{"formula": "tetragonal PbTiO3", "sg": "P4mm", "xc": "mBEEF", "median energy of optical excitations [eV]": 6.729}
{"formula": "SrZnPF", "sg": "P4/nmm", "xc": "mBJ", "median energy of optical excitations [eV]": 5.359}
{"formula": "TiGeO4", "sg": "Cmmm", "case": "superlattice period 1 + 1", "xc": "AM05", "median energy of optical excitations [eV]": 6.191}
{"formula": "zinc-blende BAs", "xc": "HSE06+BSE", "median energy of optical excitations [eV]": 5.732}
{"formula": "ScN", "sg": "P42/mnm", "xc": "hybrid DFT (HSE06)", "median energy of optical excitations [eV]": 7.460}
{"formula": "ordered Mg0.75Zn0.25S", "sg": "P-43m", "xc": "evGW@r2SCAN", "median energy of optical excitations [eV]": 9.283}
{"formula": "ZnCN2", "sg": "R-3m", "xc": "BEEF-vdW", "median energy of optical excitations [eV]": 6.586}
{"formula": "Ba2CPNI2", "sg": "Cm", "xc": "evGW0+BSE", "median energy of optical excitations [eV]": 6.908}
{"formula": "LaYAl2O6", "sg": "P4/mmm", "case": "superlattice period 1 + 1", "xc": "DFT (r2SCAN)", "median energy of optical excitations [eV]": 9.389}
{"formula": "ordered YTa0.5Nb0.5O4", "sg": "P2/c", "case": "superlattice period 2 + 2", "xc": "hybrid DFT (HSE06)", "median energy of optical excitations [eV]": 10.15}
{"formula": "Al2SeSBrCl", "sg": "Pm", "case": "2 + 2 superlattice", "xc": "rev-vdW-DF2", "median energy of optical excitations [eV]": 6.907}
{"formula": "KNaTe", "sg": "P4/nmm", "xc": "hybrid DFT (HSE06)", "median energy of optical excitations [eV]": 5.693}